Computed values

| Formula | Space group | Theory | Result |
|---|---|---|---|
| tetragonal ordered Cd$_{0.2}$Hg$_{0.8}$Se | I$\bar{4}$, #82 | Stillinger-Weber (force field) | average volume per atom 28.1 Å³/atom |
| hexagonal SnPdU | P6$_3$/mmc, #194 | DFT-PBEsol | magnetic moment per atom 0.91 μ_B/atom |